First-principles data

HfTiS₄ (space group P2/m), at 2 GPa / DFT-r2SCAN (remark: doubtful: so small a gap may close between the k-points) / theoretical E_gap 0.07 eV
KRbMn₂F₆ (space group Fm3̄m) / DFT-PBE / theoretical E_gap 2.54 eV
In₂GaAlAs₄ (space group Pmm2), -2.4% biaxial strain in the (100) plane / GW (G₀W₀@PBE) / theoretical E_gap 0.94 eV
InS, 2D sheet / HSE06@PBE / theoretical E_gap 2.77 eV
LiSb3O8 (space group P21/c), at 9 GPa / r2SCANh / theoretical E_gap 3.03 eV
Ge₇Si₅ (space group P3m1), +1.5% biaxial strain in the (10-10) plane / DFT-PBE / theoretical E_gap 0.00 eV
Pb2TiSnO6 (space group P4/mmm) / vdW-DF-cx / theoretical E_gap 1.85 eV
W₃MoSe₆Te₂ (space group Pmm2), +2% uniaxial strain along [001], other dimensions held / HSE06@PBE / theoretical E_gap 1.16 eV